DFT results

monoclinic hafnia [P21/c], iridium interstitial defect, charge 0, spin 1/2, about C1 symmetry, nucleus: Ir with 4 O at 2.07 to 2.47 Å and 4 Hf at 2.51 to 2.83 Å, part of the defect and with the most spin by r2SCAN on HSE06 geometries (remark: transition-metal guests' couplings missed their lab check; this charge is never the stable one; the orbital term is left out, and may be large; the isotropic part lacks core polarization; in a test radical the isotropic part was over 25% off the all-electron value) → anisotropic ¹⁹³Ir hyperfine constant b (A∥ = a + 2b) -12.8 MHz